With r2SCAN, we obtain for monoclinic AlCa₂N₃Sr (P2₁/c) a net magnetic moment μ of 0.00 μ_B/atom.
With HSE06, we obtain for InAlSb2 (P-4m2) a formation energy per atom of -0.25 eV/atom.
With r2SCAN, we obtain for a (131) slab of orthorhombic Ga₂Mg₄Nd (Cmmm) an E_surf of 0.89 J/m².
With r2SCAN, we obtain for a (310) slab of tetragonal B₂CrTa₂ (P4/mbm) (spin-unpolarized) an E_vac − EF of 4.45 eV.